Simulation summary

Calculations on La at the Hf position neighboring N at the O position in monoclinic hafnium oxide in P21/c (charge -1, spin 1/2, on the O site with 4 Hf at a mean 2.20 Å, about C1 symmetry, nucleus: Hf with 6 O at 2.05 to 2.24 Å and 1 N at 2.24 Å, 2.24 Å from the atom with the most spin) with hybrid DFT (HSE06) (remark: this charge is never the stable one; the isotropic part lacks core polarization) yield a hafnium-177 hyperfine interaction tensor eigenvalue closest to zero of -16.7 MHz, a ¹⁷⁷Hf A-tensor eigenvalue of intermediate magnitude of -17.4 MHz and a ¹⁷⁷Hf principal hyperfine coupling constant (largest in magnitude) of -19.8 MHz.